First-principles data

When an O atom (bonded to 1 Ga and 3 Zn; 3.78 Å from the defect) at an O vacancy holding two H (charge +2; as one H on metal and a hydroxyl; the missing O was bonded to 1 In and 2 Ga; nearest metals Ga at 1.7 Å, In at 2.2 Å, Ga at 2.5 Å, Zn at 3.0 Å and Ga at 3.5 Å) in a-InGaZnO4 at a low density of 5.53 g/cm³ is calculated with r2SCAN meta-GGA (remark: such values missed their lab check; a learned potential made the glass), the ¹⁷O quadrupolar coupling constant C_Q is -1.90 MHz and the quadrupolar asymmetry parameter ηQ is 0.53.